Calculated properties

When monoclinic NaCd(BF4)F2 in C2, #5 is calculated with r2SCAN meta-GGA, the volume is 12.9 Å³ per atom.

When hexagonal Y6PdGe2 in P-62m, #189 is calculated with r2SCAN meta-GGA, the volume is 25.9 Å³ per atom.

When Ti4AlC2S in P-6m2 is calculated with r2SCAN meta-GGA, the volume is 13.2 Å³ per atom.

We ran r2SCAN meta-GGA on tetragonal TaPd6Te in P4/mmm, #123 and found that its volume is 16.2 Å³ per atom.